DFT results

- monoclinic GaMgF₅ in C2/c: r2SCAN meta-GGA mass density 3.80 g/cm^3, E_compound − E_competing phases 66 meV atom⁻¹, energy of cohesion 4.51 eV atom⁻¹
- zinc-blende Ge₀.₅Si₀.₅: r2SCAN meta-GGA net magnetic moment μ 0.00 μB/atom
- AuBe5-type Ni₅Hf: r2SCAN meta-GGA net magnetic moment μ 0.25 μB/atom
- BaGe4O9 in P321, temperature: 300, mass of: Ba, mass: 45.0: Boltzmann equation in the hybrid HSE06, with Ba's mass set to 45 mean frequency-normalised phonon broadening at 300 K from HSE06 Boltzmann transport with one element's atomic mass artificially changed 1.36 %, coherence fraction κC/κL at 300 K (HSE06 phonon BTE, one element's mass changed) 16.13 %, proportion of heat-carrying phonon scattering due to 4-phonon interactions at 300 K (Peierls-Boltzmann equation, HSE06 hybrid functional, one element assigned a different mass) 6.8 %, phonon mean free path at 50% cumulative lattice thermal conductivity at 300 K (BTE, HSE06, one element's mass changed) 24.2 nm
- AlTi₃C₂ MAX phase: r2SCAN+rVV10 B0 171 GPa [lab value: bulk modulus 156 GPa (MAX phase)]
- tetragonal ZnLiCsS₂ in I4̄m2: r2SCAN+rVV10 net magnetic moment μ 0.00 μB/atom
- HgBeTe2 in I-42d: derived from AMSET without the carriers' screening of phonons (r2SCAN's bands fitted to HSE06's, with spin-orbit coupling), and from the phonons' Boltzmann equation (r2SCAN+rVV10) peak n-type ZT at 600 K with the lattice thermal conductivity scaled from 300 K 1.069
- Sc5GeSe5 in C2/m: r2SCAN meta-GGA modulus of rigidity 50 GPa, modulus of elasticity 123 GPa
- lapieite (NiCuSbS₃), temperature: 600, carriers: electrons, doping: 19: phonons at Γ and the response to a field (r2SCAN+rVV10) static permittivity entered in the AMSET transport calculation 28.2, effective phonon energy for polar optical scattering 16 meV
- MgZn4Te5 in P3m1: HSE06 hybrid DFT theoretical energy gap 2.17 eV
- monoclinic CuPr₂Si in P2₁/m: r2SCAN meta-GGA mass density 6.22 g/cm^3, E_compound − E_competing phases 32 meV atom⁻¹, total density of states (TDOS) at EF 0.78 per eV per atom
- baddeleyite-type TaON(111): r2SCAN meta-GGA γ_surf 1.57 J m⁻²
- Na2MgSiO4 in Pc: r2SCAN's bands fitted to HSE06's (with spin-orbit coupling) HSE06+SOC band gap of the bands used 5.66 eV
- Dy4Hg5Zn2 in P2/m: r2SCAN+rVV10 modulus of rigidity 28 GPa, modulus of elasticity 74 GPa
- PbMnO(BO3) in Pnma: r2SCAN meta-GGA net magnetic moment μ 0.57 μB/atom
- triclinic CaAs₂P(101̄) in P1̄: r2SCAN meta-GGA work function φ 4.61 eV
- orthorhombic InScTe₃ in Pnma: r2SCAN meta-GGA V/N 34.7 Å3/atom
- tetragonal GaInMgTe₄ in I4̄: HSE06 hybrid DFT theoretical energy gap 2.13 eV
- Zr4Tc in I4/m: r2SCAN meta-GGA B0 108 GPa
- FeIrO4 in Cmmm, temperature: 300: Boltzmann equation in the hybrid HSE06 mean relative phonon linewidth at 300 K (BTE, HSE06) 1.20 %, relative coherence contribution to the lattice thermal conductivity at 300 K (BTE, HSE06) 1.00 %
- ScNi in Pm-3m: r2SCAN meta-GGA √⟨v_F²⟩ 6.26 10⁵ m/s, a-axis plasma frequency 6.58 eV, plasma frequency along the b axis 6.58 eV, intraband plasma frequency for c-axis polarisation 6.58 eV
- orthorhombic Al₂MgLi₆ in Pnnm: r2SCAN meta-GGA √⟨v_F²⟩ 6.68 10⁵ m/s, a-axis plasma frequency 4.60 eV, plasma frequency along the b axis 4.16 eV, intraband plasma frequency for c-axis polarisation 5.79 eV
- triclinic InAsSe in P1̄: r2SCAN+rVV10 mass density 5.42 g/cm^3, E_compound − E_competing phases 36 meV atom⁻¹, energy of cohesion 3.22 eV atom⁻¹
- KSnO2 in P21/c, (100) surface: r2SCAN+rVV10 γ_surf 0.36 J m⁻²